Simulation summary

formula	symmetry	case	functional	remark	result
CaZn2As2	P-3m1, #164	-	r²SCANh	-	net magnetization 0.00 Bohr magnetons per atom
Co2Ir	Cm, #8	Cu in dilute solid solution	r2SCAN meta-GGA	-	solution energy of Cu 0.27 eV; copper solution energy E_sol at saturation 0.27 eV; relaxation volume of the Cu solute 1.2 Å3; solution enthalpy difference (at saturation minus from the element) 0.00 eV
YZn8Ti7F48	R-3, #148	-	r²SCAN0	the magnetic order is undecided	largest local moment 0.10 Bohr magnetons; saturation magnetisation μ_0M_s 0.01 T
Pd5InAs	P4/mmm, #123	-	GGA-PBEsol	-	D_calc 10.83 g cm⁻³; signed distance to the hull of all other phases (positive above) -37 meV atom⁻¹; D(EF) 0.14 per eV per atom